[revTPSS] SrZrPdTe₃(010) surface in P2₁/m, d_slab = 8.2 Å: ionization energy = 4.42 eV
[DFT-r2SCAN] TaNb₃Co₆Cu₂ in Cm, neutral Ta-on-Nb antisite (next to 10 Co, 2 Cu, 3 Nb and 1 Ta), 36-site supercell: density of states within about 0.4 eV of the Fermi energy = 1.172 states/eV per atom
[DFT (LDA)] Pt₄SSe₄Te₃ in Pm: density of states within about 0.4 eV of the Fermi energy = 0.340 states/eV per atom
[DFT-HSE06] BeZnGe₂As₄(100) surface in I-4, d_slab = 11.0 Å: ionization energy = 5.44 eV
[PBEsol+DMFT] Z-phase NbCrN, B dopant on a N site, substituted fraction x = 1/8: maximum dynamically screened moment of a d shell in the paramagnetic state = 0.166 μ_B, maximum equal-time d-shell moment = 1.949 μ_B
[r2SCAN+D3(BJ)] Hg3Zn2Te5 in Imm2, (100) surface, 8.9 Å film: E_vac − E_CBM = 3.90 eV
[r2SCAN+D3(BJ)] VS₂ (vanadium disulfide) in Cmce, 2D sheet, 1 ML: net magnetization = 0.33 Bohr magnetons per atom
[SG4] Ta6MoC7 in C2/m, neutral C vacancy (site 3 of 4), 42-atom cell: density of states within about 0.4 eV of the Fermi energy = 0.341 states/eV per atom
[r2SCAN+rVV10] RaB₂PbO₆ in R-3, neutral H in an interstitial position, 40-site supercell: net μ_spin per cell = 1 μ_B, max. atomic spin moment m_s = 0.707 μ_B
[DFT-r2SCAN] LaYBi₂(11-20) surface in R-3m, d_slab = 11.3 Å: average nearest-neighbor distance = 3.154 Å, slab thickness between the outermost nuclei = 9.477 Å, shortest interatomic contact = 3.029 Å
[DFT-PBEsol] SnTeS4, Ta substituting for Sn in a sheet, 1 in 12: E_vac − E_CBM = 5.34 eV
[DFT-r2SCAN] TiNiSi₂(101) surface in P4/nmm, d_slab = 9.8 Å: work function = 4.89 eV
[r2SCAN+rVV10] YSc₃In₂N₆ in Amm2, neutral N monovacancy (next to 2 In, 3 Sc and 1 Y), pure-element reservoirs, 24-atom supercell (remark: doubtful: it includes the strain energy of another functional's geometry): formation energy E_f = 2.96 eV
[DFT-r2SCAN] ScCoTiSi₂ in C2/m, neutral Ti-on-Si antisite (3-fold site), 30-site supercell: average nearest-neighbor outward relaxation at the defect site = 0.265 Å, largest displacement of a host atom = 0.699 Å
[rVV10] Ta3CSe3 in R-3: stiffness matrix element C33 = 71.55 GPa, stiffness matrix element C44 = 12.85 GPa, Poisson's ratio (Voigt–Reuss–Hill average) = 0.285
[DD-r2SCANH] SrSbAsO6 in P312, neutral F interstitial, 27-atom cell: theoretical largest spacing between adjacent energy levels near the Fermi level = 4.292 eV, theoretical energy gap between occupied and unoccupied states = 4.292 eV, net μ_spin per cell = 1 μ_B, max. atomic spin moment m_s = 0.585 μ_B
[DFT-PBEsol] Ba₂CaRuO₆ in Fm-3m (remark: not the ground state): stiffness matrix element C44 = 47.10 GPa, max. atomic spin moment m_s = 0.991 μ_B, Poisson's ratio (Voigt–Reuss–Hill average) = 0.288, v_L (polycrystal) = 5.813 km s⁻¹, shear sound speed (polycrystalline) = 3.172 km s⁻¹, Debye temperature from elastic constants = 435.0 K
[DFT-r2SCAN] LaYNiCu in Amm2 (remark: doubtful): mean Fermi speed = 3.203 10⁵ m/s
[BLYP] ordered In₂Te₀.₅S₀.₅ in C2/m: density of states within about 0.4 eV of the Fermi energy = 0.224 states/eV per atom
[r2SCAN+rVV10] FeCo4 in I4/m, (110) surface, 13.2 Å film (remark: doubtful: it includes the strain energy of another functional's geometry): surface formation energy = 3.19 J m-2
[vdW-DF] LaIr₂Al₃ in P6/mmm, neutral Al self-interstitial, 36-site supercell: density of states within about 0.4 eV of the Fermi energy = 0.536 states/eV per atom
[DFT-HSE06] CoCu(0001) surface in R-3m, d_slab = 16.4 Å (remark: doubtful: it includes the strain energy of another functional's geometry): surface formation energy = 1.04 J m-2
[vdW-DF-cx] CsNaSe in P4/nmm, neutral H interstitial, 24-atom cell, from the pure elements (remark: doubtful: it includes the strain energy of another functional's geometry): formation energy E_f = 1.68 eV
[WC] T′-lanthanum cuprate in I4/mmm, Au dopant on a Cu site, substituted fraction x = 1/5 (remark: doubtful: the average over energy may be far from the value at the Fermi level itself, and can even change the other way): density of states within about 0.4 eV of the Fermi energy = 0.149 states/eV per atom